{"compound": "Sr2Fe3O6Cl", "space_group": "P-421m", "method": "DFT-r2SCAN", "net spin moment [μB/atom]": 0.00}